Simulation summary

AlBP2 in P-4m2 (uniaxial ε_[100] = +2%, ε_⊥ = 0) was studied in GGA-PBEsol, where its E_strain equals 3.986 meV per atom and its axial stress under uniaxial loading (tensile positive) equals 4.220 GPa.

Within optB88-vdW, Be in P6_3/mmc (+2.4% uniaxial strain parallel to [0001]) (remark: doubtful) is found to have an E_strain of 5.123 meV per atom.

alpha-Ti in P6_3/mmc ((0001) biaxial strain, ε = -1.6%) was studied in MEAM (force field), where its E_strain equals 5.691 meV per atom and its mean biaxial stress (tension positive) equals -3.343 GPa.

rock-salt BaTe in Fm-3m (-0.75% uniaxial strain along [001]) was studied in PET-MAD-S 1.6 (machine-learned potential), where its E_strain equals 0.534 meV per atom and its axial stress under uniaxial loading (tensile positive) equals -0.540 GPa.

frankdicksonite (BaF2) (-1.2% uniaxial strain parallel to [001]) was studied in PET-OMat-S+D3(BJ) (machine-learned potential), where its E_strain equals 0.611 meV per atom and its axial stress under uniaxial loading (tensile positive) equals -0.806 GPa.

GaAs ((001) biaxial strain, ε = +1.2%) was studied in GGA-PBE, where its E_strain equals 2.149 meV per atom and its mean biaxial stress (tension positive) equals 1.179 GPa.

CaC2-type BaO2 ((001) biaxial strain, ε = -2.4%) was studied in vdW-DF2, where its E_strain equals 11.81 meV per atom and its mean biaxial stress (tension positive) equals -4.638 GPa.

Within GGA-PBEsol, Cu2O in Pn-3m (+1% biaxial strain in the (001) plane) is found to have an E_strain of 0.312 meV per atom and a mean biaxial stress (tension positive) of 0.424 GPa.